| Compound | System | Method | Remark | Piezoelectric coefficient e33 [C/m2] | Piezoelectric coefficient e31 [C/m2] | Piezoelectric coefficient e32 [C/m2] | Piezoelectric coefficient e15 [C/m2] | Piezoelectric coefficient e24 [C/m2] |
|---|---|---|---|---|---|---|---|---|
| layered La-doped Pca2₁ HfO2, La on 12.5% of cation sites filling adjacent cation planes ⊥ b in turn, with compensating vacancies on 3.12% of O sites | zero external stress, Hf28La4O62 periodic cell, one domain, index 1 for the long axis and 3 for the polar axis, pointing along P relative to fluorite | DFT (PBEsol) | not checked against measurements | -1.44 | -1.16 | -1.47 | -0.15 | 0.49 |
| polar orthorhombic (Pca21) Hf0.5Zr0.5O2 with Mg on 6.25% of the cation sites and W on 6.25% of the cation sites | stress-free, one quasi-random Hf14Zr14Mg2W2O64 cell, single domain, axis 1 the long one and 3 along the polarization as counted from fluorite | DFT-LDA | not checked against measurements | -1.63 | -1.58 | -1.47 | -0.23 | 0.74 |
| polar orthorhombic (Pca21) HfO2 with La on 3.12% of the cation sites and H on 1.56% of the anion sites | cell and ions relaxed to zero stress, single Hf31LaO63H SQS cell, single-domain state, 1 along the long axis, 3 along P measured from the fluorite phase | DFT-LDA | not checked against measurements | -1.49 | -1.29 | -1.35 | -0.17 | 0.67 |
| polar orthorhombic (Pca21) ZrO2 with Gd on 12.5% of the cation sites and compensating vacancies on 3.12% of the O sites | single-domain (001) epitaxial film at +2% in-plane biaxial strain, single Zr28Gd4O62 SQS, 1 ∥ long axis, 3 ∥ polarization defined relative to the fluorite phase | DFT (r2SCAN) | not checked against measurements; a more distorted form of the stress-free polar phase is lower | -1.76 | -2.49 | -1.71 | -0.36 | 0.57 |